First-principles data

PBE gives Ti4NiCu3Al4 (No. 6) ((001) plane strained biaxially by +0.75%) an average volume per atom of 14.8 A^3/atom.
PET-OMat-S (machine-learned potential) gives In2Ga3AlN6 (No. 156) an elastic constant C44 of 97.73 GPa, a Poisson's ratio from the Hill-averaged bulk and shear moduli of 0.255, a polycrystalline longitudinal elastic wave velocity vl of 6.878 km/s, a transverse wave speed cT in a polycrystalline solid of 3.946 km/s and a θD^el of 593.6 K.
PBE gives ScAlN2 (R-3m) (-1% biaxial strain in the (11-20) plane) an average volume per atom of 9.8 A^3/atom.
PBE predicts that Au2ClBr (No. 38) has a density of states N(E) averaged over approximately EF ± 0.2 eV of 0.195 states/eV per atom and an avg. Fermi velocity vF of 3.595 10⁵ m/s.